{"compound": "Al3P2As", "space_group": "I-4m2", "method": "vdW-DF2", "ΔHf [eV/atom]": -0.83}
{"compound": "MoTiS4", "space_group": "P-6m2", "method": "r2SCAN+D3(BJ)", "ΔHf [eV/atom]": -1.22}
{"compound": "InGaMgO4", "space_group": "R3m", "method": "SevenNet-l3i5+D3(BJ) (machine-learned potential)", "ΔHf [eV/atom]": -2.08}
{"compound": "GaTi2C MAX phase", "space_group": "P63/mmc", "method": "DFT-PBEsol", "ΔHf [eV/atom]": -0.85}
{"compound": "Be2Li2CTe", "space_group": "P4mm", "method": "PET-OMAD-S (machine-learned potential)", "remark": "doubtful: it includes the strain energy of another functional's geometry", "ΔHf [eV/atom]": -0.09}
{"compound": "Sc2YN3", "space_group": "I4/mmm", "method": "DFT-PBE", "ΔHf [eV/atom]": -1.79}
{"compound": "Pb2SbNbO6", "space_group": "Pmm2", "method": "MACE-MPA-0 (machine-learned potential)", "remark": "doubtful: it includes the strain energy of another functional's geometry", "ΔHf [eV/atom]": -1.75}
{"compound": "ordered In0.25Ga0.5Al0.25As", "space_group": "Cm", "method": "LAK", "remark": "doubtful: it includes the strain energy of another functional's geometry", "ΔHf [eV/atom]": -0.44}
{"compound": "GaPb2SbO6", "space_group": "P4/mmm", "method": "MACE-MPA-0 (machine-learned potential)", "ΔHf [eV/atom]": -1.50}
{"compound": "Fe2Co3Ni3", "space_group": "Pmmm", "method": "PET-OMat-S (machine-learned potential)", "ΔHf [eV/atom]": -0.05}
{"compound": "Ru2Sr3O5Br2", "space_group": "I4/mmm", "method": "DFT-PBEsol", "ΔHf [eV/atom]": -1.85}
{"compound": "GaSbCl3I3", "space_group": "P3", "method": "PBE+D3(BJ)", "ΔHf [eV/atom]": -0.86}